Calculated properties

Crystal; System; Theory; Remark; Result
Si(100)-(2×1):F with one F on each dimer atom; "etch step F2(g) → F (on a further Si) + F (on the site's own Si and its neighbour Si), with the surface's Si-Si parted (the first reaction of F2 near the Si-O back bond of (*O)(*Si)(*SiF)SiF; O inserted in one of its back bonds), periodic surface cell, 1.18 nm² in area"; rev-vdW-DF2//r2SCAN+rVV10; not checked against measurements; "adsorption energy before reaction (negative if bound) -0.10 eV; E(product) − E(separated reactants) -6.50 eV"
α-cristobalite SiO2(101) surface with 4.9 single silanols/nm²; etch step (*O)3SiCl + HCl(g) → (*O)2SiCl2 + *OH (HCl breaking the Si-O back bond), simulation box with 1.63 nm² in-plane area; HSE06-D3(BJ)//r2SCAN+rVV10 with a CCSD(T) cluster correction; not checked against measurements; "reactant adsorption energy (negative if bound) -0.34 eV; E(product) − E(separated reactants) 1.02 eV"